Calculated properties

Q: What does HSE06 with spin–orbit coupling give for p-type carriers in BaGaAlO4 (No. 5)?
A: The Seebeck coefficient at 600 K (doping 1e+18 per cm³) is 755 μV/K, the Seebeck coefficient at 600 K (doping 1e+19 per cm³) is 557 μV/K, the Seebeck coefficient at 600 K (doping 1e+20 per cm³) is 360 μV/K and the Seebeck coefficient at 600 K (doping 1e+21 per cm³) is 172 μV/K.

Task: estimate the r2SCAN with spin–orbit coupling result for n-type conduction in Bi3SbSe6 (No. 11) (remark: The undoped crystal's own electrons and holes change the coefficient by 10 μV/K or more up to 10¹⁸ per cm³ at 600 K and up to 10¹⁹ at 900 K, and the second set's often at heavier doping and lower temperature too. Those values hang on the gap, and on giving electrons and holes the same relaxation time. r2SCAN usually makes a gap too narrow. HSE06 gives these bands a gap of 0.86 eV).
Answer: Seebeck coefficient at 600 K (doping 1e+18 per cm³) -515 μV/K, Seebeck coefficient at 600 K (doping 1e+19 per cm³) -341 μV/K, Seebeck coefficient at 600 K (doping 1e+20 per cm³) -156 μV/K and Seebeck coefficient at 600 K (doping 1e+21 per cm³) -49 μV/K

Q: What does HSE06 with spin–orbit coupling give for holes in pyrite-type PtP2 (Pa-3)?
A: The Seebeck coefficient at 600 K (doping 1e+18 per cm³) is 624 μV/K, the Seebeck coefficient at 600 K (doping 1e+19 per cm³) is 426 μV/K, the Seebeck coefficient at 600 K (doping 1e+20 per cm³) is 234 μV/K and the Seebeck coefficient at 600 K (doping 1e+21 per cm³) is 79 μV/K.

Q: What does r2SCAN with spin–orbit coupling give for electrons in Na5Hf2F13 (C2/m)?
A: The Seebeck coefficient at 600 K (doping 1e+18 per cm³) is -591 μV/K, the Seebeck coefficient at 600 K (doping 1e+19 per cm³) is -396 μV/K, the Seebeck coefficient at 600 K (doping 1e+20 per cm³) is -224 μV/K and the Seebeck coefficient at 600 K (doping 1e+21 per cm³) is -126 μV/K.